Calculated properties

When a crystalline Nb3Au gate on amorphous HfSiO4 is calculated with r2SCAN meta-GGA (remark: a learned potential made the glass), the work function of the parted electrode is 4.301 eV and the unrelaxed work of separation is 1.833 J/m². When a hexagonal Ti2AlC(0001)/rock-salt MgO(100) junction is calculated with r²SCAN+rVV10, the shortest distance across is 2.39 Å and the interface dipole is 2.84 eV. When P63mc CdS(11-20) on Pm-3m K3OI(110) is calculated with r²SCAN+rVV10, the work of separation is 0.52 J/m², the shortest distance across is 2.04 Å and the interface dipole is 2.83 eV. We ran HSE06 hybrid DFT on P in place of Si at the interface of NiSi2(110) on Si(110) (1.59×10¹⁴ per cm²) (remark: a nearly equal site gives another shift; an idealized interface; the same calculation in r2SCAN failed its lab check) and found that its electron barrier is 0.12 eV and its hole barrier is 1.03 eV.